C7H8ClNO2 (P21/c); r2SCAN+rVV10; ΔH_f: -0.39 eV/atom
La2FeCo3 (Cm); r²SCAN; ΔH_f: 0.09 eV/atom
Hg4MnTe5 (I-4); r2SCAN+rVV10; ΔH_f: -0.23 eV/atom
CaZnBr4 (Cmcm); r2SCAN+rVV10; ΔH_f: -1.62 eV/atom
YZr2F11 (Ibam); r²SCAN; ΔH_f: -4.16 eV/atom
Rb2Cd2Si2O7 (P-31m); r²SCAN; ΔH_f: -2.25 eV/atom
Ca2Bi10O17 (Cm); r2SCAN+rVV10; ΔH_f: -1.52 eV/atom
Ba2In2Si3O10S (Pca21); r²SCAN; ΔH_f: -2.75 eV/atom
LaYMg2 (P4/mmm); r²SCAN; ΔH_f: -0.11 eV/atom
PbNi2ScO6 (R3); r2SCAN+U; ΔH_f: -1.75 eV/atom
FrTmO2 (P63/mmc); r²SCAN; ΔH_f: -2.84 eV/atom
Cs4LiNp3O12 (Immm); r²SCAN; ΔH_f: -2.65 eV/atom
Li3La2NpS6 (C2/m); r²SCAN; ΔH_f: -2.02 eV/atom
Li2SrGeTe4 (I-42m); r2SCAN+rVV10; ΔH_f: -0.97 eV/atom
MgCo6As2P2 (Amm2); r²SCAN; ΔH_f: -0.33 eV/atom
Y3Fe3Bi (P63/m); r²SCAN; ΔH_f: -0.25 eV/atom
ScMo2 (Fd-3m); r²SCAN; ΔH_f: 0.02 eV/atom
C6H2ClN3O6 (P21/c); r2SCAN+rVV10; ΔH_f: -0.09 eV/atom
Mg2Ag3Ga8 (C2/m); r²SCAN; ΔH_f: 0.05 eV/atom
La4YAg (P4/mmm); r²SCAN; ΔH_f: -0.08 eV/atom
Sr3Ir2O9 (R-3c); r²SCAN; ΔH_f: -1.86 eV/atom
La3Pd2Cu4 (C2/m); r²SCAN; ΔH_f: -0.45 eV/atom
CdMn3Cl8 (R-3m); r2SCAN+U+rVV10; ΔH_f: -1.56 eV/atom
Ta3CrAl2C2 (P3m1); r²SCAN; ΔH_f: -0.45 eV/atom
SbPF6 (Pm); r2SCAN+rVV10; ΔH_f: -2.48 eV/atom
Sr3Pa2PuAs6 (C2/m); r2SCAN+rVV10; ΔH_f: -1.40 eV/atom
YMg2Zn4 (Immm); r²SCAN; ΔH_f: -0.24 eV/atom
Sr3Fe2GaO9 (P-3m1); r2SCAN+U; ΔH_f: -2.26 eV/atom
BaNi2Ga5 (Immm); r²SCAN; ΔH_f: -0.45 eV/atom
Li2NiCo(PO4)2 (P21/m); r2SCAN+U; ΔH_f: -2.27 eV/atom
Ba2NiNbO6 (Fm-3m); r2SCAN+U; ΔH_f: -2.69 eV/atom
K2SrTh2Mo6O24 (P-1); r²SCAN; ΔH_f: -2.62 eV/atom